Computed values

(010)-oriented BaPb4Se5 surface [Immm, #71], 9.3 Å thick layer by DFT (r2SCAN) => valence band maximum below the vacuum level 4.6 eV
Pd2Se3, neutral Pd-on-Se antisite (3-fold site) in a sheet, 20-atom cell by DFT (PBEsol) (remark: doubtful) => valence band maximum below the vacuum level 4.7 eV